compound & space group & functional & energy of formation [eV per atom] \\
\hline
Co$_3$Al & #225 & r²SCAN & -0.23 \\